formula & case & method & remark & result \\
\hline
Si(110) with 100% of its topmost atoms present as Si–H (one H each) & band of the Si-H stretch of SiH bonded to three Si (12 modes per cell), A_cell = 1.3 nm² & GGA-PBEsol & not checked against measurements; rough, from few k-points & IR intensity per cell summed over both in-plane directions 770 km/mol \\
amorphous SiO2 with 4.1 OH/nm² & band of the antisymmetric C-H stretch of CH3 bonded to O (4 modes per cell) at the reacting site after the step O-H* + Si(nPr)(OMe)3 → O-Si(nPr)(OMe)2* + MeOH, A_cell = 1.5 nm² & rev-vdW-DF2 & not checked against measurements; one small patch, and a learned potential made the glass; the product may have lower forms & absolute IR intensity A per cell (E-field perpendicular to the surface) 11 km/mol \\